Computed values

## tetragonal CsRa2Br5 in I4/mcm
DFT-PBE results
ρ_calc: 4.82 g/cm^3
E_coh per atom: 3.36 eV per atom

## tetragonal Li4Si3O8 in I-4
DFT (r2SCAN) results
ρ_calc: 2.63 g/cm^3
energy relative to competing phases: 64 meV atom⁻¹
E_coh per atom: 5.60 eV per atom

## orthorhombic InO(OH) in Pmn21
DFT (r2SCAN) results
ρ_calc: 6.12 g/cm^3
energy relative to competing phases: -3 meV atom⁻¹
measured: density 6.25 g/cm³ (X-ray density)

## orthorhombic Li3LaO in Cmcm
DFT (r2SCAN) results
ρ_calc: 2.55 g/cm^3
E_coh per atom: 3.47 eV per atom
electronic DOS g(EF): 0.402 per eV per atom

## trigonal CaMg2As2 in P-3m1
DFT (r2SCAN) results
ρ_calc: 3.40 g/cm^3
energy relative to competing phases: -107 meV atom⁻¹
E_coh per atom: 3.39 eV per atom
measured: density 3.4 g/cm³ (Al2CaSi2 type, X-ray density)

## hexagonal WB in P-6m2, spin-unpolarized
DFT-PBE results
ρ_calc: 14.01 g/cm^3
E_coh per atom: 7.24 eV per atom
electronic DOS g(EF): 0.88 per eV per atom
measured: WB (I41/amd): density 15.2 g/cm³ (298 K); WB (tetragonal, I41/amd): cohesive energy 7.73 eV per atom (atomization energy from thermochemical data at 298 K)

## tetragonal Rb2NiScF6 in I4/mmm
r2SCAN+U results
ρ_calc: 4.02 g/cm^3
energy relative to competing phases: 146 meV atom⁻¹

## LiBe3AlO5 in P63mc
DFT (r2SCAN) results
ρ_calc: 3.20 g/cm^3
energy relative to competing phases: 19 meV atom⁻¹
E_coh per atom: 6.03 eV per atom

## tetragonal Co2NbSi in I4/mmm, spin-unpolarized
DFT (r2SCAN) results
ρ_calc: 8.08 g/cm^3
E_coh per atom: 5.38 eV per atom
electronic DOS g(EF): 1.376 per eV per atom

## W2TcCo2Si in Cmcm
DFT (r2SCAN) results
ρ_calc: 13.27 g/cm^3
energy relative to competing phases: 91 meV atom⁻¹
E_coh per atom: 6.16 eV per atom
electronic DOS g(EF): 0.89 per eV per atom

## cubic CsK2Bi in Fm-3m
r2SCAN+rVV10 results
ρ_calc: 4.26 g/cm^3
energy relative to competing phases: -31 meV atom⁻¹

## monoclinic ScAlB2O6 in C2/c
DFT (r2SCAN) results
ρ_calc: 3.90 g/cm^3
energy relative to competing phases: 4 meV atom⁻¹
E_coh per atom: 6.82 eV per atom